Computed values

crystal	symmetry	case	functional	longest Cs–neighbour distance in the first coordination sphere [Å]	mean transverse normal strain [%]
monoclinic CsBeBrCl₂	Cc, #9	under uniaxial strain of +2.4% in the [100] direction	r2SCAN	3.690	-0.229